Zr2O (space group P312), neutral O vacancy (site 1 of 5), 36-atom cell | r2SCAN meta-GGA | density of states within about 0.4 eV of the Fermi level: 0.403 states/eV per atom
SnSi15 (space group P3m1), neutral Si vacancy (site 8 of 15), 64-atom cell | MS-PBEl | density of states within about 0.4 eV of the Fermi level: 0.080 states/eV per atom
Hf2Nb2In (space group I4/mmm) | HSE06 hybrid DFT | density of states within about 0.4 eV of the Fermi level: 0.719 states/eV per atom
SrScPt<sub>2</sub>In (space group I-4m2, No. 119), mercury-for-indium substitution, 1 out of 5 | EV93 | density of states within about 0.4 eV of the Fermi level: 0.641 states/eV per atom